Task: estimate the r2SCAN+rVV10 result for Pd3Pb3Bi4 (101) (I4/m, #87).
Answer: WF 4.08 eV

Task: estimate the DFT (r2SCAN) result for KCuGe (110) (P213, #198).
Answer: surface energy γ 0.52 J/m^2

Q: What does DFT (r2SCAN) give for the (101) surface of HfIr (Cmcm)?
A: The WF is 4.06 eV.

Q: What does DFT (r2SCAN) give for SrB4N5H (P21/c, #14)?
A: The atomic volume is 11.7 Å^3/atom.